Computed values

r²SCAN+D3(BJ) run on Pt2PdSe6 (P-31m), sheet, 2 layers finished: theoretical smallest direct gap = 0.353 eV
DFT (LDA) run on Al3B5N5P3 (Cm, no. 8), free-standing 2D crystal, 2 layers (remark: doubtful: the cell may not be fully relaxed) finished: theoretical smallest direct gap = 1.833 eV
hybrid DFT (HSE06) run on BiIn3S6 (P21/m) finished: theoretical smallest direct gap = 2.443 eV, m_h* (harmonic average over directions) = 2.931 m_e
HISS run on CdSiPAs (Cc, no. 9) finished: theoretical smallest direct gap = 2.076 eV
r²SCAN+D3(BJ) run on InAl3P3Sb (11-20) surface (R3m, no. 160), 6.1 Å film finished: theoretical smallest direct gap = 0.432 eV
hybrid DFT (HSE06) run on Al5P2As2Sb (11-20) surface (R3m, no. 160), 8.0 Å film finished: theoretical smallest direct gap = 1.831 eV
DFT (r2SCAN) run on Ba2AuP (Fm-3m, no. 225) finished: theoretical smallest direct gap = 1.153 eV
hybrid DFT (HSE06) run on LaYCu2O4 (P-3m1, no. 164) finished: theoretical smallest direct gap = 3.984 eV
DFT (r2SCAN) run on KLiCrO4 (I-4, no. 82) finished: theoretical smallest direct gap = 3.426 eV
DFT (r2SCAN) run on FrK2NbO4 (I-42m), (100) surface, 16.2 Å film finished: theoretical smallest direct gap = 3.627 eV
DFT-PBEsol run on CsAcSSe (11-20) surface (R3m, no. 160), 6.7 Å film finished: theoretical smallest direct gap = 2.000 eV
r²SCAN+SOC run on CaHSBr (11-20) surface (P6_3mc, no. 186), 4.3 Å film finished: theoretical smallest direct gap = 4.864 eV